Compound; Space group; Case; Method; Remark; Result
chalcopyrite BeGeAs2 (213) surface; -; -; r2SCAN; may be polar; surface energy γ 1.06 J m⁻²
Sr2Sc2O5; Ima2; (010) surface; r2SCAN+rVV10; -; surface energy γ 1.38 J m⁻²
GaMo4Te4Se4; F-43m; -; r2SCAN; the magnetic order is undecided; "largest local moment 0.20 Bohr magnetons; magnetisation μ_0M 0.04 T; energy by which FM order is favored over the best competing order 0.0 meV per magnetic atom"
hexagonal HfRe2 (20-23) surface; P63/mmc; -; r2SCAN; -; surface energy γ 3.22 J m⁻²
orthorhombic Rh13Cu3; Amm2; -; r2SCAN; -; ΔE_f 0.05 eV atom⁻¹
tetragonal ordered Hf0.5Zr0.5TiP; I4mm; -; r2SCAN; -; net magnetization 0.00 μB per atom
orthorhombic HfSnO4; Cmmm; -; GLLB-SC; -; calculated energy gap at the GLLB-SC level 4.90 eV
Hf3ZrN; Cm; -; r2SCAN+rVV10; -; bulk elastic modulus 140 GPa
monoclinic Nb2O3; C2/c; -; r2SCAN; -; "shear modulus G 113 GPa; Young's modulus E 292 GPa"
rhombohedral MnZrO3 (0001) surface; R-3; -; r2SCAN+U; -; ionisation energy 4.94 eV
orthorhombic Zn2SiO4; Pbca; nitrogen substituting for oxygen; the study of a defect (r2SCAN, against HSE06's band edges); -; defect formation energy (DFE) with E_F at the center of the band gap, under defect-favoring growth conditions 2.25 eV
Ba3Sr4O7; Immm; O vacancy; the study of a defect in DD-RSH-CAM (with r2SCAN's lattice and size correction); -; "depth of the deepest CTL from the closest band edge (DD-RSH-CAM functional) 2.08 eV; anion vacancy donor level below the conduction band minimum (DD-RSH-CAM) 0.60 eV"
GdGaO3; Pnma; interstitial Fe; r2SCAN; -; "ΔV_rel(Fe_i) 22.6 Å³; Δμ_tot of the cell upon incorporation of a single Fe atom 2 Bohr magnetons"
RbBi5Nb4O18; Cm; -; HSE06; -; calculated energy band gap 3.96 eV
orthorhombic HfGaGe; Cmcm; -; r2SCAN+rVV10; -; mean atomic volume 17.5 A^3/atom
orthorhombic Tb3PSe2; Immm; -; r2SCAN; -; mean atomic volume 23.7 A^3/atom
orthorhombic Y2Co3Ga9; Cmcm; -; r2SCAN; -; ΔE_f -0.46 eV atom⁻¹
PtGeSe; Pca21; -; HSE06; -; calculated energy band gap 0.86 eV
tetragonal Mg8Hg7Zn16SnS32; P-42m; -; r2SCANh; -; mean atomic volume 21.9 A^3/atom
orthorhombic Zr3CuS; Cmcm; -; r2SCAN; -; mean atomic volume 19.2 A^3/atom
monoclinic Y4BeBr5; C2/m; -; r2SCAN+rVV10; -; calculated energy band gap 0.00 eV
orthorhombic Pr3CuSi3; Imm2; -; r2SCAN+rVV10; "4f moments left out; the magnetic order is undecided"; net magnetization 0.00 μB per atom
ZrHg2; I4/mmm; -; r2SCAN; -; ΔE_f -0.15 eV atom⁻¹
hexagonal NbSe (10-12) surface; P63/mmc; -; r2SCAN+rVV10; -; surface energy γ 0.68 J m⁻²
AgGa5Te8; P-42m; (001) surface; r2SCAN+rVV10; -; surface energy γ 0.33 J m⁻²
Cu2HfSn; P63/mmc; -; r2SCAN; -; "shear modulus G 52 GPa; Young's modulus E 138 GPa"
rhombohedral BTe; R-3m; -; HSE06; -; calculated energy band gap 2.02 eV
Ruddlesden–Popper K2SrTa2O7; -; -; the study of doping limits (r2SCAN, against HSE06's band edges); -; Fermi-level limit for hole doping, measured upward from the top of the valence band 1.31 eV
tetragonal CaHgF4 (101) surface; P4/mmm; -; r2SCAN+rVV10; -; "CBM depth below vacuum (semi-local functional) 4.90 eV; ionization energy (IE) calculated with a semilocal XC functional 7.94 eV"
triclinic Li2Se2; P-1; -; r2SCAN; -; net magnetization 0.00 μB per atom
tetragonal Ba2HfO4; I4/mmm; -; r2SCAN; -; ΔE_f -3.44 eV atom⁻¹
orthorhombic TiV2C3; Immm; -; r2SCAN; -; bulk elastic modulus 302 GPa